Calculated properties

r2SCAN predicts that AlB2-type ScB2 has a net magnetic moment of 0.00 μB per atom.

r²SCAN+rVV10 predicts that Bi3Ba4 in I-43d has a net magnetic moment of 0.00 μB per atom.

r²SCAN+U gives CrMnSr2O6 in Cmc21 a net magnetic moment of 0.10 μB per atom.

PBE predicts that IrSiB2P5 in P1 has a net magnetic moment of 0.00 μB per atom.

r²SCAN+D4 gives P2O2F4 in Cm a net magnetic moment of 0.00 μB per atom.

PBE predicts that Gadox (Gd2O2S) has a net magnetic moment of 0.00 μB per atom.

r2SCAN predicts that PaCu3Te4 in P-43m has a net magnetic moment of 0.00 μB per atom.

r2SCAN gives MgYH6 in P4/mmm a net magnetic moment of 0.00 μB per atom.

r2SCAN gives TcMgEuH6 in F-43m a net magnetic moment of 0.67 μB per atom.

r²SCAN+U gives CrF4 in Imm2 (remark: the magnetic order is undecided) a net magnetic moment of 0.00 μB per atom.

r²SCAN+rVV10 gives MoCu2Se4 in P-42c a net magnetic moment of 0.00 μB per atom.

r²SCAN+rVV10 predicts that CsRb2NaBr4 in Pmm2 has a net magnetic moment of 0.00 μB per atom.

HSE06 gives HfHg2F6 in C2/m a net magnetic moment of 0.00 μB per atom.

r²SCAN+U gives CoBF7 in Cmm2 a net magnetic moment of 0.00 μB per atom.

HSE06 predicts that trigonal YOF has a net magnetic moment of 0.00 μB per atom.

r²SCAN+rVV10 gives BeMgTe2 in Pmc21 a net magnetic moment of 0.00 μB per atom.

r²SCAN+rVV10 predicts that NpTe in Fm-3m has a net magnetic moment of 0.00 μB per atom.

r²SCANh predicts that AgF2 in Cmce has a net magnetic moment of 0.00 μB per atom.

r²SCAN+U+rVV10 gives FeCs4SbCl12 in P4/mmm a net magnetic moment of 0.00 μB per atom.

r²SCAN+rVV10 gives Mg3Ge2O9H4 in P31m a net magnetic moment of 0.00 μB per atom.

r2SCAN predicts that Nb2AgLaO7 in I-4m2 has a net magnetic moment of 0.00 μB per atom.

r2SCAN gives LuBiB2O6 in R-3 a net magnetic moment of 0.00 μB per atom.

r²SCAN+rVV10 predicts that VPSe3 in C2/m has a net magnetic moment of 0.00 μB per atom.

r2SCAN predicts that TcLi2O3 in C2/c has a net magnetic moment of 0.00 μB per atom.